{"compound": "AgBi3O2(PO4)2", "space_group": "P1", "system": "interstitial H, in equilibrium with the phases into which the crystal would decompose", "method": "r2SCAN with HSE06 band edges", "E_form (EF at midgap) [eV]": 1.05}
{"compound": "Ca2BiO2(AsO4)", "space_group": "Cmc21", "system": "interstitial H, in the growth that favours it most", "method": "r2SCAN with HSE06 band edges", "E_form (EF at midgap) [eV]": 1.13}
{"compound": "2H-gallium antimonide", "system": "Mg replacing Ga (Mg_{Ga}), in the growth that favours it most", "method": "r2SCAN+rVV10 with HSE06 band edges", "E_form (EF at midgap) [eV]": 0.26}
{"compound": "Na14Mg2Te9", "space_group": "P-3", "system": "Co on Mg's site, in the growth that favours it most", "method": "r2SCAN+rVV10 with HSE06 band edges", "E_form (EF at midgap) [eV]": 0.71}
{"compound": "RuAsP", "space_group": "Pmn2₁", "system": "O replacing P (O_{P}), in the growth that favours it most", "method": "r2SCAN with HSE06 band edges", "E_form (EF at midgap) [eV]": 2.48}
{"compound": "SrZn₂Sb₂", "space_group": "P-3m1", "system": "La replacing Sr (La_{Sr}), in the growth that favours it most", "method": "r2SCAN+rVV10 with HSE06 band edges", "E_form (EF at midgap) [eV]": 0.35}
{"compound": "AgAlO2", "space_group": "Pna21", "system": "Ag vacancy, in equilibrium with the phases into which the crystal would decompose", "method": "r2SCAN with HSE06 band edges", "remark": "further charges may be stable", "E_form (EF at midgap) [eV]": 1.04}
{"compound": "Sr₃Ga₂O₆", "space_group": "I4/mmm", "system": "La replacing Sr (La_{Sr}), site 2a at 0 0 0, in the growth that favours it most", "method": "r2SCAN with HSE06 band edges", "E_form (EF at midgap) [eV]": -1.19}